Computed values

Calculations on the gas-phase ligand exchange BBr3 + Al(CH3)2Cl → BBr2Cl + Al(CH3)2Br with PW6B95-D3(BJ)//ωB97X-D3(BJ) (remark: not checked against measurements) yield a transition-state enthalpy at 298 K (relative to the separated reactants, singlet path, step 1 of 2) of -22.4 kJ/mol.

Calculations on the homogeneous gas-phase protolytic reaction between MoO(NH₂)₂Cl₂ and NH₃ producing MoO(NH₂)₃Cl and HCl with CCSD(T)//ωB97X-D3(BJ) (remark: the same calculation in ωB97M-V missed its lab check on activation energies; a lower saddle may exist; its basis overbinds saddles with such heavy atoms, so the barrier is probably too low) yield a transition-state enthalpy at 298 K (relative to the separated reactants, singlet path, step 2 of 2) of 43.8 kJ/mol.

With PBE0-D3(BJ)//ωB97X-D3(BJ), we obtain for the gas-phase ligand exchange PtF6 + SiH2Cl2 → PtClF5 + SiH2ClF (remark: not checked against measurements; a lower saddle may exist; strong spin-orbit coupling is left out) a transition-state enthalpy at 298 K (relative to the separated reactants, triplet path, step 2 of 2) of -27.3 kJ/mol.

Calculations on the homogeneous gas-phase protolytic reaction between Rh(CH₂CHCH₂)(CO)₂ and PH₃ producing Rh(PH₂)(CO)₂ and CH₃CHCH₂ with PW6B95-D3(BJ)//ωB97X-D3(BJ) (remark: the same calculation in ωB97M-V missed its lab check on activation energies) yield a transition-state enthalpy at 298 K (relative to the separated reactants, singlet path, step 1 of 2) of 51.4 kJ/mol.